DFT results

With B2GP-PLYP-D3(BJ)//ωB97X-D3(BJ), we obtain for the GaBr + O⁻ channel of DEA to gaseous GaOBr (remark: not checked against measurements) a thermodynamic threshold (T = 0 K) of 1.82 eV.

With scalar-relativistic Hartree-Fock, we obtain for an isolated neutral B–Al atom pair (lowest electronic state found, head-on collision, by centre-of-mass energy) (remark: not checked against measurements) a classical turning point at 1000 eV of 0.2595 Å and a classical turning point at 3000 eV of 0.1389 Å.

With r2SCAN+rVV10, we obtain for the reaction O(g) → O(surface) on O-covered NiAl(110) at a coverage of 8.7 O atoms/nm², starting from the clean surface (0.92 nm² cell) (remark: this method missed its lab check; a rebuilt layer, which a real surface needn't reach; r2SCAN+rVV10's magnetism here may be an artefact) a mean ΔE_rxn from zero up to this coverage of -6.65 eV.

With r2SCAN+rVV10//rev-vdW-DF2, we obtain for the reaction CCO* → C2* + O* on Mo(110) (remark: not checked against measurements) an energy of reaction with all species adsorbed separately of -2.36 eV.

With HSE06-D3(BJ)//r2SCAN+rVV10, we obtain for the etch step *GaCl + HCl(g) → *GaCl-Cl + H (on 1 N) (HCl splitting its H-Cl bond; once the site has reacted with 1 HCl) on bare GaN(101̄0) slab (0.99 nm² cell) a computed pre-reaction bandgap of the thin slab with surface states of 2.89 eV, a highest occupied level of the slab relative to the vacuum level before reaction of -6.82 eV and a LUMO level of the slab before the etch step (E_vac = 0) of -3.93 eV.

Calculations on an O atom (bonded to 2 In and 2 Ga; 2.85 Å from the defect) at an O vacancy (charge +2; the missing O was bonded to 2 In and 1 Ga; nearest metals In at 2.2 Å, In at 2.4 Å, Ga at 2.8 Å, Ga at 3.1 Å and Ga at 3.4 Å) in amorphous In-Ga oxide (In:Ga = 1:1) with HSE06 on r2SCAN geometries (remark: such values missed their lab check; a learned potential made the glass; includes a lasting rearrangement of the glass) yield an electric quadrupole coupling constant C_Q of the O-17 nucleus of 3.85 MHz.

Calculations on a regular Si-Si bond near the interface of SiO2 on relaxed Si0.25Ge0.75(001) (0.7 Å into the Si0.25Ge0.75 from interface 2, total charge 0, reaction: Si-Si + H2 → Si-H + H-Si) with RPBE (remark: one path at one site in one model; a route with other bond changes is lower; not checked against measurements) yield an ETS − EIS of 1.56 eV and a barrier height for the reverse reaction of 1.92 eV.

Calculations on one boron atom captured by a single vacancy in Rh in Fm3̄m with PBEsol on rescaled r2SCAN geometries (remark: not checked against measurements) yield a log₁₀ cv for 50% B trapping at 100 °C (cv in vacancies per host atom) of -12.0, a log₁₀ cv for 50% B trapping at 400 °C (cv in vacancies per host atom) of -7.2 and a log₁₀ cv for 50% B trapping at 800 °C (cv in vacancies per host atom) of -5.0.